DFT results

Within r2SCAN+D3(BJ), monoclinic Hf₂ZrS₄Se₂ (No. 12) is found to have a computed energy band gap of 1.06 eV.
Within RPBE, a (001) surface slab of vanadium disilicide (thickness ≈ 10 Å, Hf substituted for the outermost V) is found to have a computed energy band gap of 0.00 eV.